Simulation summary

compound  space group  case  method  remark  result
Ag₂CuAl(110)  P4mm, No. 99  4.3 Å thick film  PBEsol  -  electron work function 4.51 eV
SrZnGa  P6₃/mmc, No. 194  -  r2SCAN  -  D(E) averaged from about 0.4 eV below to about 0.4 eV above EF 0.637 states/eV per atom
FeIr₂  P2₁/m, No. 11  neutral missing Fe atom (VFe), 24-atom supercell  PBEsol  -  D(E) averaged from about 0.4 eV below to about 0.4 eV above EF 1.089 states/eV per atom; spin polarisation of the electronic states near the Fermi level 1.13 %; total magnetization of the cell 1.843 μB; maximum spin magnetic moment on a single atom 2.436 μB
Rh2WO6  P42/mnm  (001) surface, 13.5 Å film  PBEsol  -  electron work function 4.42 eV
Mg₂VO₄  Fd3̄m, No. 227  Li at the vanadium position (Li_V), dopant: Li, 25%  LAK  -  D(E) averaged from about 0.4 eV below to about 0.4 eV above EF 0.075 states/eV per atom; total magnetization of the cell 0.000 μB; maximum spin magnetic moment on a single atom 0.000 μB
Pt3Si  C2/m  Fe substituting for Pt (site 1 of 3), 4.17% Fe  PBEsol  -  cell parameter a 7.759 Å; b lattice parameter 7.710 Å; unit-cell parameter c 5.379 Å; average distance from the dopant site to its 2 nearest neighbors 2.367 Å; atomic volume change ΔΩ/Ω0 -0.985 %
Ba₂AlSnAs  P2₁/m, No. 11  -  HSE06  -  computed band gap Eg 0.47 eV
V₈Ni  I4/mmm, No. 139  -  HSE06  -  D(E) averaged from about 0.4 eV below to about 0.4 eV above EF 0.794 states/eV per atom
MgRh₂In(110)  Fm3̄m, No. 225  8.9 Å thick film  PBEsol  -  electron work function 4.39 eV
HfTaC₂(100)  P4/nmm, No. 129  6.4 Å thick film  HSE12s  -  computed band gap Eg 0.00 eV
ScCu₂Si(001)  Cmcm, No. 63  6.3 Å thick film  r2SCAN  -  D(E) averaged from about 0.2 eV below to about 0.2 eV above EF 0.552 states/eV per atom
AuSnBi2  Pmmn  -  r2SCAN+SOC  -  computed band gap Eg 0.00 eV
alpha-divanadium pentoxide(100)  Pmmn, No. 59  5.3 Å thick film  r2SCAN+D3(BJ)-ATM  -  surface energy σ 0.47 J/m²
VPt₇  I4/mmm, No. 139  -  PET-OMat-S (machine-learned potential)  without LO-TO splitting  ω_max(Γ) 199 1/cm
HgIrCl6  C2  -  vdW-DF-cx  -  D(E) averaged from about 0.2 eV below to about 0.2 eV above EF 0.854 states/eV per atom; maximum spin magnetic moment on a single atom 0.001 μB
SrCuGa₆  P4/mmm, No. 123  -  r2SCAN+SOC  -  D(E) averaged from about 0.4 eV below to about 0.4 eV above EF 0.238 states/eV per atom
MgY₄Zn₂Al  R3̄m, No. 166  La at the Y position (LaY) (14-fold site), site fraction 1/16  PBEsol  -  substitutional energy 0.28 eV
PbVAsO₆(112̄0)  P312, No. 149  10.0 Å thick film  PBEsol  -  surface energy σ 0.42 J/m²
Pd₂In₂Ga  Cm, No. 8  -  r2SCAN  -  D(E) averaged from about 0.4 eV below to about 0.4 eV above EF 0.269 states/eV per atom; Pd₂In₃–Pd₂Ga₃ mixing energy (P3̄m1 endmembers as reference) 43.56 meV/atom
Pb₇S₅Se₂(100)  P1̄, No. 2  8.2 Å thick film  r2SCAN  -  E_vac − E_CBM 3.49 eV
chalcopyrite CGSe  I4̄2d, No. 122  W at the Ga position (WGa), site fraction 1/8  r2SCAN  -  computed energy gap between occupied and unoccupied states 0.000 eV
CaY₂Au₃(101)  P4/mmm, No. 123  10.1 Å thick film  HSE06  -  electron work function 3.36 eV
Pb₂CdS₃(100)  Immm, No. 71  6.0 Å thick film  PBEsol  -  electron work function 4.46 eV
Y2MnSnO6  R3  neutral Sn vacancy, 40-atom cell  MS0  -  computed width of the largest electronic gap close to EF 1.032 eV; computed energy gap between occupied and unoccupied states 0.000 eV